Simulation summary

Within r2SCAN-L, tetragonal Cr₃Ir₄ [I4/mmm] is found to have a density of states within about 0.2 eV of the Fermi level of 0.998 states/eV per atom.
trigonal SnSeS [P3m1] was studied in r2SCAN+D3(BJ), where its volume equals 25 Å³ per atom.
Within evGW@r2SCAN, tetragonal LiCd₂InSe₄ [I4̄2m] is found to have a calculated band gap of 2.5 eV.
Within HSE, monoclinic Rb₂Pt₄SeS₅ [Cm] is found to have a calculated band gap of 2.1 eV.